We ran r2SCAN+rVV10 on monoclinic Y<sub>4</sub>RhTe<sub>2</sub>S (P2/m) and found that its mean ε2 over 800–2500 nm (interband only, no Drude term) is 14.

When hexagonal Ba<sub>3</sub>AuIn<sub>3</sub>Ge<sub>2</sub> (P-62m) is calculated with r²SCAN, the CIELAB lightness L* is 80, the CIE a* is 5, the colour coordinate b* is -2 and the CIE 1976 a,b chroma is 5.

We ran r2SCAN+rVV10 on orthorhombic AuSbO<sub>4</sub> (Cmmm) and found that its hole DOS effective mass is 3.2 m_e, its valence band effective density of states N<sub>v</sub> at 300 K is 1.4e+20 per cm³ and its energy separation between the two highest valence bands is 0.08 eV.

We ran r²SCAN on tetragonal Ba<sub>2</sub>Au<sub>3</sub>Ga<sub>4</sub>Al (P-4m2) and found that its gallium 4p occupation number per atom is 2.5, its normalized first moment of the occupied Ga 4p projected density of states about E<sub>F</sub> is -2.77 eV, its aluminum 3p occupation number per atom is 2.2 and its normalized first moment of the occupied Al 3p projected density of states about E<sub>F</sub> is -3.33 eV.

We ran r²SCAN on rhombohedral YRh<sub>4</sub>Ga<sub>2</sub>Al (R-3m) and found that its C11 is 276 GPa, its C12 is 137 GPa, its C13 is 123 GPa, its C33 is 157 GPa, its C44 is 68.0 GPa and its C14 is -8.2 GPa.

We ran r²SCAN on trigonal ThPa<sub>2</sub>O<sub>6</sub> (P-3m1) and found that its Pa-site μ<sub>spin</sub> magnitude (incl. SOC) is 0.48 Bohr magnetons and its net spin magnetisation including spin-orbit coupling is 1.45 μB per formula unit.

When monoclinic Ba<sub>2</sub>Ti<sub>3</sub>Ir<sub>4</sub>O<sub>18</sub> (P2<sub>1</sub>/c) is calculated with r2SCAN shifted to the HSE06 gap, the computed optical absorption onset relative to E<sub>g</sub> is 0.03 eV, the direct optical absorption onset E<sub>onset</sub> at 10 μm⁻¹ is 1.65 eV, the absorption coefficient at 589 nm from direct transitions is 40 per μm and the maximum theoretical PV efficiency for a 0.5-micrometer-thick absorber (direct absorption only) is 31.2 %.

When monoclinic C<sub>6</sub>H<sub>8</sub>N<sub>2</sub>O<sub>2</sub>S<sub>2</sub> (P2<sub>1</sub>/c) is calculated with r2SCAN+rVV10, the density of states effective mass for electrons is 14 m_e, the effective conduction band density of states (300 K) is 1.3e+21 per cm³, the ΔE to next CB is 0.00 eV, the hole effective mass is 2.7 m_e, the hole DOS effective mass is 6.5 m_e and the valence band effective density of states N<sub>v</sub> at 300 K is 4.1e+20 per cm³.